Simulation summary

compound	space group	case	method	remark	result
CoPd₄In₅	P4/mmm, No. 123	-	MACE-MPA-0 (machine-learned potential)	-	VRH shear modulus G 29.57 GPa; Young's modulus E in the Hill approximation 81.52 GPa; elastic stiffness coefficient c11 129.6 GPa; elastic stiffness coefficient c12 100.0 GPa; elastic stiffness coefficient c13 104.3 GPa; elastic stiffness coefficient c33 128.8 GPa
Ta₈Zn	I4/mmm, No. 139	-	PET-OMAD-S (machine-learned potential)	-	VRH shear modulus G 38.82 GPa; Young's modulus E in the Hill approximation 108.6 GPa; elastic stiffness coefficient c11 201.9 GPa; elastic stiffness coefficient c12 176.8 GPa; elastic stiffness coefficient c13 158.6 GPa; elastic stiffness coefficient c33 222.0 GPa
FeRhIr₄	Amm2, No. 38	-	PET-OMat-S (machine-learned potential)	-	VRH shear modulus G 108.2 GPa; Young's modulus E in the Hill approximation 277.0 GPa; Poisson's ratio (Hill) 0.281; polycrystalline longitudinal sound velocity 4.409 km s⁻¹; shear sound speed (polycrystalline) 2.435 km s⁻¹; Debye temperature from elastic wave velocities 334.6 K
Sr2Pb4I11Br	Pm	-	r2SCAN+rVV10	-	VRH shear modulus G 6.65 GPa; Young's modulus E in the Hill approximation 17.12 GPa; Poisson's ratio (Hill) 0.288
Ag₂ZnSiSSe₃	Cm, No. 8	on the lattice of Ag2CdSiSSe3	PBEsol	-	VRH shear modulus G 19.32 GPa; Young's modulus E in the Hill approximation 51.03 GPa; Poisson's ratio (Hill) 0.321; polycrystalline longitudinal sound velocity 3.832 km s⁻¹; shear sound speed (polycrystalline) 1.968 km s⁻¹
Ti₂CuAl	Pmmm, No. 47	-	EAM (force field)	doubtful: it relaxed to a cell whose proportions differ from the given one's by over 8%	VRH shear modulus G 27.51 GPa; Young's modulus E in the Hill approximation 75.30 GPa; Poisson's ratio (Hill) 0.368; polycrystalline longitudinal sound velocity 5.249 km s⁻¹; shear sound speed (polycrystalline) 2.396 km s⁻¹; Debye temperature from elastic wave velocities 318.2 K
CaSmPd₂As₂	P-3m1, No. 164	-	PET-OMat-S (machine-learned potential)	-	VRH shear modulus G 26.86 GPa; Young's modulus E in the Hill approximation 72.21 GPa; elastic stiffness coefficient c11 150.5 GPa; elastic stiffness coefficient c12 103.9 GPa; elastic stiffness coefficient c13 44.00 GPa; elastic stiffness coefficient c33 80.89 GPa
RuNi3Al4	P4/mmm	-	MACE-MPA-0 (machine-learned potential)	-	VRH shear modulus G 82.27 GPa; Young's modulus E in the Hill approximation 213.9 GPa; elastic stiffness coefficient c11 310.0 GPa; elastic stiffness coefficient c12 77.61 GPa; elastic stiffness coefficient c13 146.5 GPa; elastic stiffness coefficient c33 242.6 GPa